Calculated properties

| Compound | Space group | Method | Remark | Highest phonon wavenumber at q = 0 (without LO–TO splitting) [1/cm] |
|---|---|---|---|---|
| CaLaPt2Si4 | Amm2 | PET-OMat-S (machine-learned potential) | without LO-TO splitting | 372 |
| Li$_2$PbSn | #216 | PBEsol | without LO-TO splitting | 227 |